vdW-DF3-opt2 gives As$_3$PSe$_6$ [Pm] (constrained to the As$_3$PTe$_6$ lattice) a calculated min. direct gap of 0.263 eV. DFT-r2SCAN predicts that Ga$_7$As$_2$Sb$_5$ [R3m] has a D$_{calc}$ of 5.455 g/cm³, an average nearest-neighbor distance ⟨d$_{NN}$⟩ of 2.566 Å, a unit cell dimension a of 4.250 Å, a length of lattice vector c of 72.77 Å and an average distance from the Ga site to its 4 nearest neighbors of 2.602 Å. PET-OMAD-S (machine-learned potential) gives Hg$_3$S$_2$Se [Pmn2$_1$] a lowest zone-center optical phonon frequency (negative if imaginary) of 14.45 cm-1. r2SCAN+D3(BJ) predicts that In$_2$O$_3$ [C2/m] (constrained to the Sc$_2$O$_3$ lattice) has a mean clamped-ion dielectric constant of 4.428 and a direction-averaged n(0) of 2.104. When unstrained In2O3 (Ia-3) is measured, the electronic permittivity is 4.08 (single crystal) and the refractive index is 2.1. DFT-PBEsol predicts that CSi$_9$ [I$\bar{4}$] has an elastic stiffness coefficient c$_{13}$ of 74.50 GPa, an elastic stiffness coefficient c$_{33}$ of 183.6 GPa, an elastic stiffness coefficient c$_{44}$ of 88.89 GPa, a Hill-averaged Poisson ratio of 0.229, a Vickers hardness H$_V$ from an empirical formula of 10.90 GPa and an isotropic aggregate V$_P$ of 9.062 km/s. DFT-PBEsol gives NiAs-type NbS (+3% (10$\bar{1}$0) biaxial strain, out-of-plane dimension fixed) (remark: without LO-TO splitting) a maximum zone-center phonon frequency (no LO-TO splitting) of 350 cm-1. MACE-MPA-0 (machine-learned potential) predicts that CsPdH3 [P63/mmc] has a bulk elastic modulus of 28 GPa. DFT-r2SCAN gives Pd$_2$PtHf [I4/mmm] a basal-plane resistivity due to electron-phonon scattering at 300 K of 13.43 micro-ohm cm, a ρ$_{ph}$(300 K) along c of 8.043 micro-ohm cm, an electron-phonon coupling parameter of 0.179 and an electronic mean free path at T = 300 K of 16.22 nm. PET-MAD-S 1.6 (machine-learned potential) predicts that Al$_4$CuRh [R$\bar{3}$m] has a ΔH$_f$ of -0.46 eV atom⁻¹. DFT (LDA) predicts that ordered Rb$_{0.5}$K$_{0.5}$Au$_2$P [I$\bar{4}$] has a ΔH$_f$ of -0.31 eV atom⁻¹. DFT-r2SCAN gives In$_3$Au$_2$Sb [P$\bar{4}$m2] a D$_{calc}$ of 9.724 g/cm³, an average nearest-neighbor distance ⟨d$_{NN}$⟩ of 2.868 Å, a unit cell dimension a of 4.698 Å, a length of lattice vector c of 6.655 Å and an average distance from the Sb site to its 4 nearest neighbors of 2.911 Å. DFT-HSE06 gives FeRbTe$_2$ [C2/c] a calculated bandgap of 1.48 eV. DFT-r2SCAN predicts that Lu3SnC [Pm-3m] has a D$_{calc}$ of 10.31 g/cm³, an average nearest-neighbor distance ⟨d$_{NN}$⟩ of 2.559 Å, a unit cell dimension a of 4.726 Å and an average distance from the Lu site to its 2 nearest neighbors of 2.363 Å. DFT-HSE06 predicts that Cd2Si2P3As [C2] has a calculated bandgap of 1.93 eV. SCAN+rVV10 gives K2ClBr [P4/mmm] an average volume per atom of 32.6 Å³/atom. WC predicts that PtPdNb [I4mm] (remark: doubtful: differences from other cells or methods may come from unequal k-meshes, smearings or other settings; without LO-TO splitting) has a maximum zone-center phonon frequency (no LO-TO splitting) of 205 cm-1.